DFT results

| compound | symmetry | system | functional | remark | formation energy from the elements [eV/atom] |
|---|---|---|---|---|---|
| Y4CSeS | Imma | - | PET-OMAD-S (machine-learned potential) | - | -1.30 |
| V-Cr-Fe-Ru compound V12Cr2FeRu | I4/mmm | - | WC | - | -0.15 |
| Mg2CdY3Au2Ag | Amm2 | - | SCAN | doubtful: it includes the strain energy of another functional's geometry | -0.78 |
| AlIn3PAsSb2 | Amm2 | - | r2SCAN+rVV10 | doubtful: it includes the strain energy of another functional's geometry | -0.25 |
| WCr | Imma | - | BLYP | doubtful: it includes the strain energy of another functional's geometry | 0.12 |
| Zr-Ti-Pd compound Zr2TiPd5 | I4/mmm | - | HSE06 | doubtful: it includes the strain energy of another functional's geometry | -0.85 |
| tantalum aluminum boride TaAlB | Cmcm | - | HSE06 | doubtful: it includes the strain energy of another functional's geometry | -0.59 |
| hafnium telluride HfTe | P4/nmm | - | HSE06+D3(BJ) | doubtful: it includes the strain energy of another functional's geometry | -0.87 |
| K6O2Se | P-31m | - | PBEsol | - | -1.05 |
| Hg4BiS2Cl5 | P2_1 | - | PET-OMat-S (machine-learned potential) | - | -0.71 |
| hafnium titanium aluminum nitride HfTi2AlN | Cmcm | - | SG4 | doubtful: it includes the strain energy of another functional's geometry | -1.05 |
| K2MgGeS4 | I-42m | - | r2SCAN | - | -1.24 |
| Ba2SiO2S2 | P2_1/m | - | HSE06 | - | -2.45 |
| W2ReS4Se2 | Cm | sheet, 1 layer | HSE06+D3(BJ) | doubtful: it includes the strain energy of another functional's geometry | -0.52 |
| Li6TaNb4VCo6Al6 | P1 | - | HSE06 | - | -0.06 |
| Hf4Zr3Ti3Cu2 | R-3m | - | SOGGA | - | 0.08 |
| Zr-Ti-Bi compound Zr6TiBi2 | P-62m | - | PBEsol | - | -0.28 |
| calcium iridium boride CaIrB | C2/m | - | r2SCAN | - | -0.64 |
| hafnium zirconium titanium nitride HfZr2TiN4 | P4mm | - | MS-PBEl | doubtful: it includes the strain energy of another functional's geometry | -1.65 |
| potassium silver chloride KAgCl3 | C2/c | - | BEEF-vdW | doubtful: it relaxed to a cell whose proportions differ from the given one's by over 8% | -1.16 |
| Ba4PBiO | I4mm | - | MACE-MPA-0 (machine-learned potential) | - | -1.46 |
| Sr2ZnO2I2 | I4/mmm | nanosheet, 1 layer | PBEsol | doubtful: it includes the strain energy of another functional's geometry | -2.05 |
| Zr-Fe-Ir compound Zr3Fe2Ir | P4/mmm | - | r2SCAN | - | -0.36 |
| Ti4IrAu | P4/mmm | - | r2SCAN+SOC | doubtful: it includes the strain energy of another functional's geometry | -0.59 |